Crystal & Space group & Method & Formation energy [eV per atom] \\
\hline
monoclinic CaLa$_3$Mn$_2$TiNbO$_{12}$ & #4 & r²SCAN+U & -3.30 \\
monoclinic LaBi$_5$O$_9$ & #8 & r²SCAN+rVV10 & -1.70 \\